PBEsol (partly with r²SCAN force constants) + T-matrix and Boltzmann transport predicts that nitrogen on the oxygen site in monoclinic gallium oxide (threefold-coordinated O site with two tetrahedral Ga neighbors, +1 charge state, N displaced off-site, free-carrier scattering neglected, defect concentration 1×10²⁰ cm⁻³, lattice parameters b < c < a) (remark: the same calculation in r2SCAN missed its lab check on dopants that give free carriers; the defect's scattering is probably a little low) has a κph (∥ a, 300 K) of 11.7 W/m·K, a lattice thermal conductivity along the b axis at room temperature of 18.7 W/m·K and a lattice contribution to the thermal conductivity normal to both the a and b axes at room temperature of 15.1 W/m·K.
r²SCAN + T-matrix and Boltzmann transport predicts that gallium on the carbon site in 4H-silicon carbide (P63mc, hexagonal) (4H structure, h site of the C sublattice, defect charge -1, 1 × 10^20 defects per cm³, scattering by free carriers omitted, mean over directions) (remark: this method missed its lab check on dopants that give free carriers; the defect's scattering is probably a little low) has a lattice thermal conductivity κL at room temperature for a boundary mean free path of 20 nm of 23.8 W/m·K, a lattice thermal conductivity κL at room temperature for a boundary mean free path of 100 nm of 48.8 W/m·K and a lattice thermal conductivity κL at room temperature for a boundary mean free path of 1000 nm of 83.3 W/m·K.
r²SCAN + T-matrix and Boltzmann transport predicts that zinc on the silicon site in β-silicon nitride (q = -2, defect density 1×10²⁰ cm⁻³, without phonon-carrier scattering, orientational average) (remark: this method missed its lab check on dopants that give free carriers; the defect's scattering is probably a little low; may not be converged in the phonon mesh; this method makes the pure crystal's conductivity far too high) has a lattice thermal conductivity κL at room temperature for a boundary mean free path of 20 nm of 16.4 W/m·K, a lattice thermal conductivity κL at room temperature for a boundary mean free path of 100 nm of 29.0 W/m·K and a lattice thermal conductivity κL at room temperature for a boundary mean free path of 1000 nm of 47.4 W/m·K.
PBEsol (partly with r²SCAN force constants) + T-matrix and Boltzmann transport predicts that copper on the gallium site in gallium arsenide (N_defect = 1e20 cm^-3, charge state -2, free-carrier scattering omitted) (remark: the same calculation in r2SCAN missed its lab check on dopants that give free carriers; the defect's scattering is probably a little low; the change in the bonds probably reaches beyond the atoms calculated) has a lattice thermal conductivity κL at room temperature including only the force-constant perturbation of the defect of 29.7 W/m·K.
r²SCAN + T-matrix and Boltzmann transport predicts that hydrogen on the nitrogen site in gallium nitride (q = 0, H displaced into an interstitial–vacancy-like geometry, isotropic average) (remark: this method missed its lab check; rough, as it's largely extrapolated to long waves) has a κph (T = 300 K, n_def = 1 × 10²¹ cm⁻³) of 23.9 W/m·K.
HSE06 (partly with r²SCAN force constants) + T-matrix and Boltzmann transport predicts that a hydrogen interstitial defect in magnesium oxide (N_defect = 1e20 cm^-3, charge state -1, free-carrier scattering omitted) (remark: the same calculation in r2SCAN missed its lab check on dopants that give free carriers; the defect's scattering is probably a little low) has a lattice thermal conductivity κL at room temperature for a boundary mean free path of 20 nm of 16.1 W/m·K, a lattice thermal conductivity κL at room temperature for a boundary mean free path of 100 nm of 24.7 W/m·K and a lattice thermal conductivity κL at room temperature for a boundary mean free path of 1000 nm of 32.9 W/m·K.
HSE06 (partly with r²SCAN force constants) + T-matrix and Boltzmann transport predicts that calcium on the gallium site in indium gallium zinc oxide (R3m, rhombohedral) (ordered cell, defect charge -1, defect density 1e20 cm⁻³, scattering by free carriers not included) (remark: the same calculation in r2SCAN missed its lab check on dopants that give free carriers; the defect's scattering is probably a little low; the real, disordered material conducts heat much less well) has an in-plane (⊥ c) lattice thermal conductivity at room temperature of 25.1 W/m·K and a κph(300 K) along c of 18.2 W/m·K.
HSE06 (partly with r²SCAN force constants) + T-matrix and Boltzmann transport gives sodium on the hafnium site in monoclinic hafnium oxide (q = -3, defect density 1×10²⁰ cm⁻³, without phonon-carrier scattering, orientational average) (remark: the same calculation in r2SCAN missed its lab check on dopants that give free carriers; the defect's scattering is probably a little low; the host's anharmonic force constants fit less well than usual) a lattice thermal conductivity κL at room temperature for a boundary mean free path of 20 nm of 4.53 W/m·K, a lattice thermal conductivity κL at room temperature for a boundary mean free path of 100 nm of 6.69 W/m·K and a lattice thermal conductivity κL at room temperature for a boundary mean free path of 1000 nm of 9.20 W/m·K.
HSE06 (partly with r²SCAN force constants) + T-matrix and Boltzmann transport gives magnesium on the indium site in indium nitride (N_defect = 1e20 cm^-3, charge state -1, free-carrier scattering omitted) (remark: the same calculation in r2SCAN missed its lab check on dopants that give free carriers; the defect's scattering is probably a little low) an in-plane (⊥ c) lattice thermal conductivity at room temperature of 72.9 W/m·K and a κph(300 K) along c of 76.3 W/m·K.
r²SCAN + T-matrix and Boltzmann transport predicts that tellurium at a substitutional site in diamond (carbon) (charge state -1, 1 unpaired electron, off-center Te, free-carrier scattering neglected) (remark: this method missed its lab check on dopants that give free carriers; leaves out scattering by the defect's spin or reorientation; rough, as it's largely extrapolated to long waves) has a κph (T = 300 K, n_def = 1 × 10²¹ cm⁻³) of 88.5 W/m·K.
PBEsol (partly with r²SCAN force constants) + T-matrix and Boltzmann transport predicts that a lithium interstitial defect in aluminum nitride (q = +1, defect density 1×10²⁰ cm⁻³, without phonon-carrier scattering, orientational average) (remark: the same calculation in r2SCAN missed its lab check on dopants that give free carriers; the defect's scattering is probably a little low) has a lattice thermal conductivity κL at room temperature for a boundary mean free path of 20 nm of 29.4 W/m·K, a lattice thermal conductivity κL at room temperature for a boundary mean free path of 100 nm of 68.0 W/m·K and a lattice thermal conductivity κL at room temperature for a boundary mean free path of 1000 nm of 137 W/m·K.
HSE06 (partly with r²SCAN force constants) + T-matrix and Boltzmann transport gives iridium on the aluminum site in sapphire (alumina) (neutral charge state, defect density 1×10²⁰ cm⁻³) (remark: the same calculation in r2SCAN missed its lab check) an in-plane (⊥ c) lattice thermal conductivity at room temperature of 24.5 W/m·K and a κph(300 K) along c of 25.3 W/m·K.
PBEsol (partly with r²SCAN force constants) + T-matrix and Boltzmann transport gives S on Ge's site in diamond-cubic Ge (Fd-3m) (charge +1, 1 unpaired electron, no free-carrier scattering, 1e20 defects/cm³) (remark: the same calculation in r2SCAN missed its lab check on dopants that give free carriers; leaves out scattering by the defect's spin or reorientation; from a small supercell, whose images affect the defect strongly; the host's gap nearly or wholly closes in this functional; sensitive to a small gap between the defect's levels) a lattice thermal conductivity κL at room temperature for a boundary mean free path of 20 nm of 6.05 W/m·K, a lattice thermal conductivity κL at room temperature for a boundary mean free path of 100 nm of 11.3 W/m·K and a lattice thermal conductivity κL at room temperature for a boundary mean free path of 1000 nm of 18.7 W/m·K.
r²SCAN + T-matrix and Boltzmann transport gives Fe on Si's site in diamond cubic Si (Fd-3m) (charge -1, 1 unpaired electron, no free-carrier scattering) (remark: this method missed its lab check on dopants that give free carriers; leaves out scattering by the defect's spin or reorientation; rough, as its electronic state depends on the k-points) a lattice thermal conductivity at room temperature for a defect concentration of 1 × 10¹⁷ cm⁻³ of 159 W/m·K, a phonon thermal conductivity at room temperature and a defect density of 1 × 10¹⁸ cm⁻³ of 141 W/m·K, a lattice heat conductivity for 1 × 10¹⁹ defects per cubic centimeter at room temperature of 101 W/m·K and a lattice thermal conductivity at room temperature for a defect concentration of 1 × 10²⁰ cm⁻³ of 40.9 W/m·K.
PBEsol (partly with r²SCAN force constants) + T-matrix and Boltzmann transport predicts that zinc on the indium site in bixbyite indium oxide (In site with C2 symmetry, charge state -1, free-carrier scattering neglected, defect concentration 1 × 10²⁰ cm⁻³) (remark: the same calculation in r2SCAN missed its lab check on dopants that give free carriers; the defect's scattering is probably a little low) has a lattice thermal conductivity κL at room temperature including only the force-constant perturbation of the defect of 11.9 W/m·K.